Calculated properties

When Zn2SnSiN4 (I-4) is calculated with r2SCAN+D3(BJ), the formation energy is -0.55 eV per atom. We ran WC on MgHg3SeTe3 (R3m) (remark: doubtful: it includes the strain energy of another functional's geometry) and found that its formation energy is -0.34 eV per atom. We ran rev-vdW-DF2 on Zr6InAl (Pm-3) and found that its formation energy is -0.25 eV per atom. We ran LDA on MgCd4Se2Te3 (I-4m2) (remark: doubtful: it includes the strain energy of another functional's geometry) and found that its formation energy is -0.55 eV per atom. We ran r2SCAN on Zr4NiCu (Cmmm) and found that its formation energy is -0.18 eV per atom. We ran PBEsol on AgCd2Ga (R3m) and found that its formation energy is 0.00 eV per atom. We ran MACE-MPA-0 (machine-learned potential) on BeMgZn2Te4 (P-42m) and found that its formation energy is -0.54 eV per atom. We ran HSE06 on Cs3Br2I (P-3m1) and found that its formation energy is -1.89 eV per atom. We ran MACE-MPA-0+D3(BJ) (machine-learned potential) on Mg2AlGa3O8 (R-3m) and found that its formation energy is -2.57 eV per atom. When SnAlSe (P4/nmm) is calculated with optB88-vdW, the formation energy is -0.09 eV per atom. When Ti2RuSi2 (Immm) is calculated with PET-OMat-S (machine-learned potential), the formation energy is -0.72 eV per atom. We ran PBEsol on Ni2CuSi (I4/mmm) and found that its formation energy is -0.41 eV per atom. We ran LDA on CaPtGeSi2 (I4mm) and found that its formation energy is -0.69 eV per atom. We ran PBEsol on Ti3ZnN (P63/mmc) and found that its formation energy is -0.91 eV per atom. We ran PBEsol on Rb2GaF5 (P4/mmm) and found that its formation energy is -2.81 eV per atom. When CuAu2NiIn (P3m1) is calculated with rev-vdW-DF2 (remark: doubtful: it includes the strain energy of another functional's geometry), the formation energy is 0.15 eV per atom. We ran PBEsol on K2AlO2F (P-3m1) and found that its formation energy is -2.41 eV per atom. When RbAuO2 (Cmcm) is calculated with MACE-MPA-0 (machine-learned potential), the formation energy is -0.93 eV per atom. We ran PET-MAD-S 1.6 (machine-learned potential) on In4N2PAs (Pmm2) and found that its formation energy is -0.08 eV per atom. When LaPt2Cu2 (P4/mmm) is calculated with r2SCAN, the formation energy is -0.67 eV per atom. We ran r2SCAN on K2TeO4 (I4/mmm) and found that its formation energy is -1.59 eV per atom. When Mn5SbAs4 (Immm) is calculated with AM05 (remark: doubtful: it includes the strain energy of another functional's geometry), the formation energy is 0.10 eV per atom. When TaW2Mo (Imm2) is calculated with LDA, the formation energy is -0.10 eV per atom. When Ti2Nb2Ru (I4/mmm) is calculated with r2SCAN, the formation energy is -0.30 eV per atom.